Calculated properties

compound  system  method  result
reaction of Ti(OH)Cl$_3$ with H$_2$O to form Ti(OH)$_2$Cl$_2$ and HCl in the gas phase  -  ωB97X-D3(BJ)  bond length r(Ti–Cl) (reactant 1, reacting bond) 2.17 Å; Mayer bond order of the reacting Ti-Cl bond in the first reactant 1.14; q$_{Hirshfeld}$(Ti) in the first reactant 0.50 e; r(H-O) for the reacting bond of reactant 2 0.96 Å; H-O Mayer BO (reacting bond, reactant 2) 1.00
the reactant complex of the gas-phase ligand exchange Ti(CH3)Cl3 + AlH(CH3)2 → TiH(CH3)Cl2 + Al(CH3)2Cl  singlet  ωB97X-D3(BJ)  length of the Ti–Cl bond that is cleaved in the reaction 2.17 Å; Mayer bond order of the reaction's scissile Ti–Cl bond 1.22; length of the Al–H bond that is cleaved in the reaction 1.66 Å; Mayer bond order of the reaction's scissile Al–H bond 0.43; Ti-H bond distance (bond that forms during the reaction) 1.81 Å; Ti-H MBO (bond formed on reaction) 0.51